First-principles data

Compound  Space group  System  Functional  Result
trigonal Sc2S  P-3m1  uniaxial [1-100] strain of +3.6%  PBEsol  near-Fermi-level density of states (DOS, window half-width ≈ 0.2 eV) 0.981 states/eV per atom; mean magnitude of the group velocity on the Fermi surface 2.222 10⁵ m/s; elastic strain energy 8.470 meV atom⁻¹; uniaxial tensile stress (negative in compression) 3.561 GPa
tetragonal CuPtNiAl3  P4mm  -  HSE06  near-Fermi-level density of states (DOS, window half-width ≈ 0.2 eV) 0.229 states/eV per atom
tetragonal Zr2PdZn  P4/mmm  -  r2SCAN  near-Fermi-level density of states (DOS, window half-width ≈ 0.2 eV) 0.774 states/eV per atom; mean magnitude of the group velocity on the Fermi surface 3.578 10⁵ m/s; Drude ħω_p (rms average over x, y and z) 4.453 eV; intraband plasma energy for polarisation parallel to the c axis 4.716 eV; ρ_0λ averaged over transport directions 10.97 10⁻¹⁶ Ω m²; basal-plane ρλ 12.12 10⁻¹⁶ Ω m²
monoclinic Ni2Ag5  C2/m  -  r2SCAN+rVV10  near-Fermi-level density of states (DOS, window half-width ≈ 0.2 eV) 0.561 states/eV per atom
rhombohedral NaRhF6  R-3  -2.4% (0001) biaxial strain  r2SCAN+D3(BJ)  near-Fermi-level density of states (DOS, window half-width ≈ 0.2 eV) 0.670 states/eV per atom; spin polarization near E_F -100 %; maximum site-projected spin moment 1.095 Bohr magnetons; elastic strain energy 1.235 meV atom⁻¹; mean in-plane stress (negative in compression) -0.743 GPa
tetragonal BaRh2Sb2  I4/mmm  -  PBEsol  near-Fermi-level density of states (DOS, window half-width ≈ 0.2 eV) 0.732 states/eV per atom; VRH shear modulus G 27.67 GPa; modulus of elasticity (Hill average) 73.08 GPa; C11 111.7 GPa; C12 47.74 GPa; C13 58.87 GPa
tetragonal HfZrPb  P4/nmm  in the HfZrSn lattice  r2SCAN  near-Fermi-level density of states (DOS, window half-width ≈ 0.2 eV) 0.657 states/eV per atom
orthorhombic ScZr4Mg  Cmmm  -  HSE06  near-Fermi-level density of states (DOS, window half-width ≈ 0.2 eV) 0.738 states/eV per atom
tetragonal Ru4Zn2SnGe  P4/mmm  -  vdW-DF3-opt1  near-Fermi-level density of states (DOS, window half-width ≈ 0.2 eV) 1.021 states/eV per atom
rhombohedral MgLuCu3Ag  R3m  in the MgScCu3Ag lattice  r2SCAN-L  near-Fermi-level density of states (DOS, window half-width ≈ 0.2 eV) 0.487 states/eV per atom
orthorhombic ScIr2CuB2  Cmmm  -  r2SCAN  near-Fermi-level density of states (DOS, window half-width ≈ 0.2 eV) 0.469 states/eV per atom
BaRh2Sn  R-3m  +0.75% uniaxial strain along [0001]  r2SCAN  near-Fermi-level density of states (DOS, window half-width ≈ 0.2 eV) 0.677 states/eV per atom; mean magnitude of the group velocity on the Fermi surface 4.469 10⁵ m/s; elastic strain energy 0.336 meV atom⁻¹; uniaxial tensile stress (negative in compression) 0.620 GPa